double perovskite strontium copper tellurate | Boltzmann equation in r2SCAN+U | share of the lattice thermal conductivity that is tunnelling between modes at 300 K by the Boltzmann equation in r2SCAN+U 12.65 % | mean width of the phonons, as a share of their frequency, at 300 K by the Boltzmann equation in r2SCAN+U 4.01 %